Simulation summary

Q: What does transition-state theory on optB88-vdW//r2SCAN+rVV10 give for the reaction Mo(cht)(CO)3 → C10H7MoO3* + H* (by C-H scission; Mo(cht)(CO)3 = tricarbonyl(cycloheptatriene)molybdenum) at a full inhibitor layer of trimethoxy(propyl)silane (bound by Si(nPr)(OMe)3 → SiC5H13O2* + CH2O* + ½ H2; 2.0 per nm²), less one molecule per cell, on bare W(110) (1.48 nm² cell, gas at 10 Pa) (remark: not checked against measurements; the reference layer relaxed to a lower form; with estimated vibrations)?
A: The Arrhenius activation energy of the surface reaction starting from the adsorbed state at 250 °C is 1.40 eV, the log10 of the first-order rate constant for reaction of the adsorbed species, in s⁻¹, at 250 °C is -0.4, the decadic logarithm of the reverse reaction rate constant, k in s⁻¹, at 250 °C is 5.4 and the log10 of the reaction probability at 250 °C is 0.0.

Q: What does transition-state theory on HSE06-D3(BJ)//r2SCAN+rVV10 give for the reaction O-H* + AlH3(NMe3) → O-AlH2(NMe3)* + H2 (AlH3(NMe3) = trihydrido(trimethylamine)aluminium) on methyl-terminated amorphous SiO₂ with residual OH (2.8 Si-CH₃ and 1.4 OH per nm²), a model of SiOCH (in-plane cell area 1.45 nm², pressure of the gas 10 Pa) (remark: r2SCAN+rVV10 missed its lab check on sticking probabilities; one patch of a glass that a learned potential made; the slab may have a lower form)?
A: The Arrhenius activation energy of the surface reaction starting from the adsorbed state at 250 °C is 0.46 eV, the log10 of the first-order rate constant for reaction of the adsorbed species, in s⁻¹, at 250 °C is 7.3, the decadic logarithm of the reverse reaction rate constant, k in s⁻¹, at 250 °C is -5.8 and the log10 of the reaction probability at 250 °C is -2.0.

Q: What does transition-state theory on rev-vdW-DF2//r2SCAN+rVV10 give for the reaction [CHO2]* + Ru(tmm)(CO)3 → [CHO2]Ru(tmm)(CO)2* + CO (Ru(tmm)(CO)3 = tricarbonyl(trimethylenemethane)ruthenium) at a full inhibitor layer of HCOOH (bound by HCOOH + NH2* → CHO2* + NH3; 4.3 per nm²), less one molecule per cell, on amorphous Si₃N₄ surface with 4.3 NH₂ nm⁻² and 4.3 NH nm⁻² (in-plane cell area 1.16 nm², pressure of the gas 10 Pa) (remark: not checked against measurements; its edge-sharing tetrahedra may be unusually reactive; one patch of a glass that a learned potential made; the slab has a lower form; with estimated vibrations)?
A: The Arrhenius activation energy of the surface reaction starting from the adsorbed state at 250 °C is 1.59 eV, the log10 of the first-order rate constant for reaction of the adsorbed species, in s⁻¹, at 250 °C is -1.9, the decadic logarithm of the reverse reaction rate constant, k in s⁻¹, at 250 °C is 7.7 and the log10 of the reaction probability at 250 °C is -15.4.

Q: What does transition-state theory on r2SCAN+rVV10 give for the reaction OctPO3H2 → C8H18O3P* + H* (by O-H scission; OctPO3H2 = octylphosphonic acid) on clean Ru(0001) (in-plane cell area 1.57 nm², pressure of the gas 10 Pa) (remark: this method missed its lab check on sticking probabilities; crowded by its periodic images)?
A: The Arrhenius activation energy of the surface reaction starting from the adsorbed state at 250 °C is 0.15 eV, the log₁₀ of the Arrhenius prefactor for the surface reaction starting from the adsorbed state, in s⁻¹, at 250 °C is 12.9, the log10 of the first-order rate constant for reaction of the adsorbed species, in s⁻¹, at 250 °C is 11.4, the decadic logarithm of the reverse reaction rate constant, k in s⁻¹, at 250 °C is 1.5 and the log10 of the reaction probability at 250 °C is 0.0.

Task: estimate the transition-state theory on optB88-vdW//r2SCAN+rVV10 result for the reaction [C6H13S]* + HfCp(NMe2)3 → NMe2* + [C6H13S]Hf(C5H5)(NMe2)2 (HfCp(NMe2)3 = (cyclopentadienyl)tris(dimethylamido)hafnium) at a full inhibitor layer of hexanethiol (bound by HexSH + OH* → C6H13S* + H2O; 4.2 per nm²), less one molecule per cell, on a-HfO₂ with an OH site density of 6.7 sites/nm² (in-plane cell area 1.19 nm², pressure of the gas 10 Pa) (remark: not checked against measurements; from a constrained structure, not a true saddle; one patch of a glass that a learned potential made; with estimated vibrations).
Answer: Arrhenius activation energy of the surface reaction starting from the adsorbed state at 250 °C 1.72 eV, log10 of the first-order rate constant for reaction of the adsorbed species, in s⁻¹, at 250 °C -8.5, decadic logarithm of the reverse reaction rate constant, k in s⁻¹, at 250 °C -3.9 and log10 of the reaction probability at 250 °C -16.6

Q: What does transition-state theory on optB88-vdW//r2SCAN+rVV10 give for the reaction RuCp2 → C10H9Ru* + H* (by C-H scission, with the H going to the surface's N; RuCp2 = bis(cyclopentadienyl)ruthenium) at a full inhibitor layer of pyridine (bound by pyridine → C5H4N* + ½ H2; 4.5 per nm²) on clean TiN(100) surface (in-plane cell area 1.78 nm², pressure of the gas 10 Pa) (remark: not checked against measurements; from a constrained structure, not a true saddle; with estimated vibrations)?
A: The Arrhenius activation energy of the surface reaction starting from the adsorbed state at 250 °C is 4.04 eV, the log10 of the first-order rate constant for reaction of the adsorbed species, in s⁻¹, at 250 °C is -26.2 and the log10 of the reaction probability at 250 °C is -36.4.